First-principles data

B2GP-PLYP-D3(BJ)//ωB97X-D3(BJ) run on gas-phase dissociation HfMeF2 → HfMeF + F (remark: not checked against measurements; the spin-orbit correction may lower a closed shell slightly too much) finished: bond dissociation energy at 0 K = 6.83 eV